With r2SCAN+U, we obtain for Sr₂LaMoO₆ (space group C2/m) a m_n* at 4° to the bc-plane normal of 0.91 m0, a m_e* at 4° from c of 1.6 m0 and an electron effective mass along the b axis of 1.6 m0.

Calculations on CsH₅I₂O₆F₄ (space group P2₁/c) with r²SCAN yield an effective mass of electrons along the crystallographic a axis of 0.50 m0 and an electron effective mass along the b axis of 2.4 m0.

Calculations on AgPd(SO4)2 (space group C2/m) with r²SCAN yield an electron effective mass along the b axis of 1.2 m0, an electron effective mass at 16° from [101̄] of 2.0 m0 and an electron effective mass at 24° from [101] of 11 m0.

Calculations on SrCa₃Ti₄O₁₂ (space group Pm) with r²SCAN yield an electron effective mass along the b axis of 0.61 m0, an electron effective mass at 8° from [101̄] of 1.1 m0 and an electron effective mass at 8° from [101] of 1.3 m0.

Calculations on BaVF₆ (space group C2/m) with r2SCAN+U yield an electron effective mass along the b axis of 8.6 m0, a m_n* at 14° to the bc-plane normal of 9.3 m0 and a m_e* at 14° from c of 17 m0.

With r2SCAN+U, we obtain for LiSr₃FeO₆ (space group R3̄c) an in-plane (ab) electron effective mass of 5.8 m0 and an effective electron mass in the c direction of 6.1 m0.

With r²SCAN, we obtain for Y2CuGe2O8 (space group Cm) an electron mass 5° off the a-axis of 14 m0 and an electron effective mass along the b axis of 21 m0.

Calculations on CsSe2IO8 (space group C2/m) with r²SCAN yield an electron effective mass along the b axis of 0.30 m0, a m_n* at 20° to the bc-plane normal of 3.7 m0 and a m_e* at 20° from c of 25 m0.